Simulation summary

Q: What does PBEsol ΔSCF on r2SCAN+rVV10 geometries give for a surface Zr atom (bonded to 6 O, and to S of the adsorbate; 1.2 Å below the adsorbate-free surface's top heavy atom) beside reacted PhSH (split into C6H5S (on Zr) and H (on O)) on hydroxylated (-111) surface of monoclinic ZrO2 with 4.5 bridging OH groups per nm² (coverage 0.75 per nm²) (remark: its lab check passed, but had no case like this; its calibration, in a metal, may not carry over; other products may be lower; less sure for a transition metal in a compound)?
A: The core-level Zr 3d5/2 binding energy (from the vacuum level of the adsorbate-free surface, calibrated to one measured line) is 185.77 eV.